Within GGA-PBEsol, Sr substituting for Y (next to 12 Ni and 4 Y) in Y3Ni8Ag [R3m] (1 in 9) is found to have a mean density of states in a window of roughly ±0.4 eV centred on EF of 0.844 states/eV per atom.

Within HSE, a neutral vacant Ru site (next to 6 Hf and 2 Zr) in Hf3ZrRu4 [Pmmm] (32 atoms per supercell) is found to have a mean density of states in a window of roughly ±0.4 eV centred on EF of 0.213 states/eV per atom.

A Ga-for-Si substitution (10-fold site) in Co2AuSi4 [R-3m] (substituted fraction x = 1/16) was studied in r²SCAN-L, where its mean density of states in a window of roughly ±0.4 eV centred on EF equals 0.400 states/eV per atom.

A neutral Si-on-Se antisite defect (site 2 of 2) in Y4SiSe3 [I4/mmm] (32 atoms per supercell) was studied in GGA-PBEsol, where its mean density of states in a window of roughly ±0.4 eV centred on EF equals 0.292 states/eV per atom.

Within r²SCAN+D3(BJ)-ATM, a neutral Hf vacancy (site 2 of 3) in Hf5Zn [P4/mmm] (24-atom cell) is found to have a mean density of states in a window of roughly ±0.4 eV centred on EF of 1.029 states/eV per atom.

A Ta-for-Mo substitution (site 3 of 3) in Nb6Mo5Ge [C2/m] (substituted fraction x = 1/10) was studied in GGA-PBEsol, where its mean density of states in a window of roughly ±0.4 eV centred on EF equals 0.660 states/eV per atom.

Ir3Ru [Fmmm] was studied in GGA-PBEsol, where its mean density of states in a window of roughly ±0.4 eV centred on EF equals 0.908 states/eV per atom.

A neutral vacant Zn site (next to 1 Ga and 2 Zn) in Hf2Zn3Ga [Pmm2] (36 atoms per supercell) was studied in HSE12s, where its mean density of states in a window of roughly ±0.4 eV centred on EF equals 0.385 states/eV per atom.

A neutral Zn vacancy (12-fold site) in LaPt4Zn6 [P-6m2] (33-atom cell) was studied in r²SCAN, where its mean density of states in a window of roughly ±0.4 eV centred on EF equals 0.347 states/eV per atom.

Within r²SCAN, a neutral vacant Mg site in CaMgIn [Pnma] (24 atoms per supercell) is found to have a mean density of states in a window of roughly ±0.4 eV centred on EF of 0.590 states/eV per atom.

A Ni-for-Au substitution (site 2 of 3) in Y2Au4ZnGa3 [C222] (substituted fraction x = 1/12) was studied in HSE, where its mean density of states in a window of roughly ±0.4 eV centred on EF equals 0.401 states/eV per atom.

A neutral Zr-on-Pd antisite defect (site 2 of 5) in ZrPd14In [P4/mmm] (32 atoms per supercell) was studied in r²SCAN, where its mean density of states in a window of roughly ±0.4 eV centred on EF equals 0.801 states/eV per atom.

Within GGA-PBEsol, a neutral Mg interstitial in MgLa2Au3Ga4 [P-4m2] (30-atom cell) is found to have a mean density of states in a window of roughly ±0.4 eV centred on EF of 0.434 states/eV per atom.

A neutral Au-on-Cu antisite defect in LaAuCu4 [F-43m] (24 atoms per supercell) was studied in mBEEF, where its mean density of states in a window of roughly ±0.4 eV centred on EF equals 0.444 states/eV per atom.

LaMn2Al2C [P4/mmm] was studied in r²SCAN+rVV10, where its mean density of states in a window of roughly ±0.4 eV centred on EF equals 0.445 states/eV per atom, its spin polarisation of the electronic states near the Fermi level equals 21.88 % and its highest spin moment of any atom equals 2.853 μ_B.

Within HSE, LaY2Ni2Au2 [P-1] is found to have a mean density of states in a window of roughly ±0.4 eV centred on EF of 0.526 states/eV per atom and a mixing energy relative to La3Ni2Au2 and Y3Ni2Au2 in the C2/m structure of 14.82 meV/atom.

Within GGA-PBEsol, a neutral Sc interstitial in Ba2ScIrO6 [Fm-3m] (30 atoms per supercell) is found to have a mean density of states in a window of roughly ±0.4 eV centred on EF of 0.278 states/eV per atom, a spin polarisation of the electronic states near the Fermi level of -29.97 %, a net μ_spin per cell of 2.933 μ_B and a highest spin moment of any atom of 0.773 μ_B.

Within r²SCAN-L, Sr3Ca2Sb3 [P63/mcm] is found to have a mean density of states in a window of roughly ±0.4 eV centred on EF of 0.294 states/eV per atom.

Within HSE, a neutral P-on-As antisite defect in InBPAs [Pmm2] (32 atoms per supercell) is found to have a mean density of states in a window of roughly ±0.4 eV centred on EF of 0.016 states/eV per atom.

A Ti-for-In substitution (site 1 of 2) in InSb-IV [Cmcm] (substituted fraction x = 1/12) was studied in r²SCAN, where its mean density of states in a window of roughly ±0.4 eV centred on EF equals 0.455 states/eV per atom.

AlIn7 [P-6m2] was studied in vdW-DF3-opt1, where its mean density of states in a window of roughly ±0.4 eV centred on EF equals 0.457 states/eV per atom.

Within r²SCAN, SnPb2CdS4 [P4/mmm] is found to have a mean density of states in a window of roughly ±0.4 eV centred on EF of 0.105 states/eV per atom.

Within r²SCAN, Hf2Nb2In [I4/mmm] is found to have a mean density of states in a window of roughly ±0.4 eV centred on EF of 0.841 states/eV per atom.

Within r²SCAN, Bi substituting for Mn in MnIn2S2Se2 [Cm] (1 in 4) is found to have a mean density of states in a window of roughly ±0.4 eV centred on EF of 0.196 states/eV per atom, a spin polarisation of the electronic states near the Fermi level of -5.29 %, a net μ_spin per cell of 4.921 μ_B and a highest spin moment of any atom of 4.244 μ_B.